Calculated properties

RPBE run on ZnO [P63mc], wurtzite structure, in biaxial tension in (11-20), equal strains in the plane, free along its normal (remark: not checked against measurements) finished: first-peak true stress of the perfect crystal in biaxial tension = 17.3 GPa, biaxial ε_eng at σ_peak = 11.4 %